{"compound": "O vacancy with added F near the interface of orthorhombic Hf0.5Zr0.5O2(100) on amorphous Al2O3", "system": "distance from interface 1 into the amorphous Al2O3: 0.7 Å", "method": "DFT-r2SCAN", "remark": "one site in one model; a lower structure may be missing; not checked against measurements", "binding energy (positive if bound) relative to interstitial F 4.5 Å into the amorphous Al2O3 (Fermi level at the VBM of orthorhombic Hf0.5Zr0.5O2) [eV]": 2.68, "binding energy (positive if bound) relative to interstitial F 4.5 Å into the amorphous Al2O3 (Fermi level at mid-gap of orthorhombic Hf0.5Zr0.5O2) [eV]": 2.68}